DFT results

PBE predicts that InGaAl2P4 [P-42m] has a lattice constant a of 5.622 Å, a lattice constant c of 5.600 Å, a density of 3.400 g/cm³, a mean distance to the nearest neighbour of 2.414 Å, a shortest distance from In to its first shell of neighbours of 2.536 Å and a longest distance from In to its first shell of neighbours of 2.536 Å.
PBE+D3(BJ) predicts that TiWMo2Se6Te2 [Cm, No. 8] has a lattice constant a of 26.53 Å, a lattice constant b of 3.336 Å, a lattice constant c of 5.851 Å, a density of 7.575 g/cm³, a mean distance to the nearest neighbour of 2.560 Å and a β of the conventional cell of 102.6 °.